We ran r2SCAN+rVV10 on polar orthorhombic (Pca21) Hf0.5Zr0.5O2 with Ho on 6.25% of the cation sites and compensating vacancies on 1.56% of the O sites (stress-free, one quasi-random Hf15Zr15Ho2O63 cell) and found that its average Bader charge per Ho atom is 2.20 e, its average Bader charge per Hf atom is 2.73 e, its average Bader charge per Zr atom is 2.69 e and its average Bader charge per O atom is -1.36 e.